Calculated properties

| crystal | system | functional | remark | net Mo growth per cycle at 200 °C [atoms/nm²] |
|---|---|---|---|---|
| thermal ALD of Mo on Mo(110) from Mo(C6H6)(CO)3, then N2H4 | doses: 10 Pa for 2 s then 100 Pa for 10 s, with 5 s purges | a mean-field microkinetic model on r2SCAN+rVV10//rev-vdW-DF2 (worse than guessing on published processes) | this model missed its lab check; the model has no sink for the precursor's carbon, so any that stays limits growth; saturation is unsure, as dense layers rebuild the surface; no growth of Mo, with solid MoN favoured; that may be false, as this functional puts deposition too far uphill; the lack of growth may be false, as a ligand can't leave in the model | 0.00 |